DFT results

At the DFT (r2SCAN) level, substitutional As on the Si site next to a C self-interstitial ($\mathrm{As_{Si}}$–$\mathrm{C_{i}}$) in 4H-silicon carbide (4H polytype, charge -1, C1 symmetry, atom: the defect's C, with 1 C, 1 As and 2 Si as neighbours) shows a largest principal self-force constant with all other atoms frozen of 57.5 eV/Å², a middle eigenvalue of the on-site force-constant matrix with all other atoms held fixed of 30.2 eV/Å² and an on-site IFC (softest axis, other atoms fixed) of 5.19 eV/Å².
At the DFT (r2SCAN) level, B on Ga's site next to Mg on Ga's site in wurtzite GaN (space group P63mc) (charge 0, C1 symmetry, atom: the defect's B, with 3 N as neighbours) shows a largest principal self-force constant with all other atoms frozen of 29.7 eV/Å², a middle eigenvalue of the on-site force-constant matrix with all other atoms held fixed of 23.5 eV/Å² and an on-site IFC (softest axis, other atoms fixed) of 16.1 eV/Å².
According to DFT (r2SCAN), substitutional Al on the La site next to substitutional Sr on the La site (AlLa–SrLa) in hexagonal lanthanum oxide (charge -1, C1 but nearly Cs symmetry, atom: the defect's Al, with 4 O as neighbours) has a largest principal self-force constant with all other atoms frozen of 25.7 eV/Å², a middle eigenvalue of the on-site force-constant matrix with all other atoms held fixed of 24.5 eV/Å² and an on-site IFC (softest axis, other atoms fixed) of 20.9 eV/Å².